Computed values

Compound, Symmetry, Theory, Root-mean-square displacement of Ag along one axis at 298 K by r2SCAN with dispersion forces [Å]
Ag2GeTe3, Imm2, "r2SCAN+rVV10, harmonic", 0.1917